At the RPBE level, Sc at the Σ7 (321)[-111] symmetric tilt grain boundary in bcc Mo (one solute atom per 0.93 nm²) (remark: the same calculation in r2SCAN missed its lab check) shows an E_seg,min (from a bulk Mo substitutional site, negative if bound) of -0.73 eV.